First-principles data

Compound	Symmetry	System	Theory	Result	observed
cadmium dibromide (CdBr₂)	-	nanosheet, in-plane uniaxial ε = +2%, ⊥ shortest lattice translation	BLYP	lowest zone-centre optic mode frequency (negative when imaginary) 61.07 cm-1	-
Ni₅Rh₄Ru₂	P1̄, no. 2	-	DFT-PBEsol	lowest zone-centre optic mode frequency (negative when imaginary) 127.4 cm-1	-
Al₂GaNi₄Y	R3̄m, no. 166	-	DFT-HSE06	lowest zone-centre optic mode frequency (negative when imaginary) 106.1 cm-1	-
Zn2CdSe3	Cmc21	-	DFT-r2SCAN	lowest zone-centre optic mode frequency (negative when imaginary) 44.99 cm-1	-
TiCdBr₆	R3̄, no. 148	-	PET-OMAD-S (machine-learned potential)	lowest zone-centre optic mode frequency (negative when imaginary) 40.34 cm-1	-
CdSbS2Cl	C2/m	-	HSE12	lowest zone-centre optic mode frequency (negative when imaginary) 39.54 cm-1	-
Ru₃Cd₂O₈	C2/m, no. 12	-	MACE-MPA-0 (machine-learned potential)	lowest zone-centre optic mode frequency (negative when imaginary) 73.46 cm-1	-
CuAg₃	Pmmn, no. 59	-	DFT-PBEsol	lowest zone-centre optic mode frequency (negative when imaginary) 71.78 cm-1	-
ZrP₁₂	Fm3̄m, no. 225	-	SevenNet-0 (machine-learned potential)	lowest zone-centre optic mode frequency (negative when imaginary) -194.9 cm-1	-
Cr₃Ge₅Se₂Te₆	Cm, no. 8	-	PET-OMat-S (machine-learned potential)	lowest zone-centre optic mode frequency (negative when imaginary) 23.28 cm-1	-
CdSn4Se5	I4/mmm	-	PET-OMat-S (machine-learned potential)	lowest zone-centre optic mode frequency (negative when imaginary) -35.28 cm-1	-
strontium hexafluoroplumbate(IV) (SrPbF₆)	R3̄, no. 148	-	SevenNet-0 (machine-learned potential)	lowest zone-centre optic mode frequency (negative when imaginary) 88.01 cm-1	-
zinc(II) chloride (ZnCl₂)	Pnnm, no. 58	-	DFT-PBEsol	lowest zone-centre optic mode frequency (negative when imaginary) 14.02 cm-1; relative permittivity ε_r (electronic contribution, averaged over directions) 4.107; directionally averaged long-wavelength refractive index 2.027	ZnCl2 (phase not stated): refractive index 1.681 (at 589 nm)
C12H16NiO2S8	P-1	-	r2SCAN+D3(BJ)	lowest zone-centre optic mode frequency (negative when imaginary) 41.47 cm-1	-
Mg2FeIr4Ge3	P-4m2	-	PET-OMat-S (machine-learned potential)	lowest zone-centre optic mode frequency (negative when imaginary) 33.93 cm-1	-
AgLi2LaBi2	P-3m1	-	optB88-vdW	lowest zone-centre optic mode frequency (negative when imaginary) 55.01 cm-1	-
SnCuPd₂	P4/mmm, no. 123	P = 2 GPa	optB88-vdW	lowest zone-centre optic mode frequency (negative when imaginary) 82.88 cm-1	-
TlBa₂O₃F	P4/nmm, no. 129	-	SevenNet-l3i5 (machine-learned potential)	lowest zone-centre optic mode frequency (negative when imaginary) -42.96 cm-1	-
HfNb3Co8Ru4	Pm-3m	-	SevenNet-l3i5 (machine-learned potential)	lowest zone-centre optic mode frequency (negative when imaginary) -116.7 cm-1	-
Hg₃Cd₄S₆Se	R3m, no. 160	-	PET-OMat-S+D3(BJ) (machine-learned potential)	lowest zone-centre optic mode frequency (negative when imaginary) 16.01 cm-1	-
BiBaSr	I4/mmm, no. 139	-	PET-OMat-S (machine-learned potential)	lowest zone-centre optic mode frequency (negative when imaginary) 37.85 cm-1	-
TlAgPtF6	P312	-	DFT-PBEsol	lowest zone-centre optic mode frequency (negative when imaginary) 18.96 cm-1; relative permittivity ε_r (electronic contribution, averaged over directions) 3.203; directionally averaged long-wavelength refractive index 1.790	-
Al₈Ni₂Rh₃AgIr₂	Amm2, no. 38	-	MACE-MPA-0 (machine-learned potential)	lowest zone-centre optic mode frequency (negative when imaginary) 92.92 cm-1	-
IrNiCsCl₆	P312, no. 149	-	SevenNet-l3i5+D3(BJ) (machine-learned potential)	lowest zone-centre optic mode frequency (negative when imaginary) 39.21 cm-1	-